DFT results

When Cu substituting for Si at the Σ5 (310)[001] symmetric tilt grain boundary in fluorite NiSi2 (one solute atom per 0.92 nm²) is calculated with RPBE (remark: not checked against measurements), the segregation energy at the most stable site, relative to a substitutional site in bulk NiSi2 (negative = favorable segregation) is 0.25 eV.

When Cl substituting for Ni at the metastable form of the coincidence interface of Si-terminated NiSi2(111) with O-terminated α-quartz SiO2(0001) (substituting for Ni 0.7 Å from the interface plane, one solute atom per 0.88 nm², matched at 7:4 surface cells, rotated by 19.1°, SiO2 strained by 2.4% and 2.4%) is calculated with r2SCAN (remark: not checked against measurements; an idealized interface, with no sites tried inside the SiO2; the partner has distorted; the clean interface may be only metastable; a lower, rearranged form isn't counted; the solute relaxes over 1 Å off that site), the energy change on moving the solute from a substitutional site in bulk NiSi2 to the segregation site is -4.63 eV.

We ran r2SCAN on B substituting for Si at the coincidence interface of Si-terminated NiSi2(111) with Ti-terminated TiN(111) (substituting for Si 1.0 Å from the interface plane, one solute atom per 0.88 nm², matched at 7:12 surface cells, rotated by 10.9°, TiN strained by -2.8% and -2.8%) (remark: not checked against measurements; an idealized interface, with no sites tried inside the TiN) and found that its energy change on moving the solute from a substitutional site in bulk NiSi2 to the segregation site is -0.35 eV.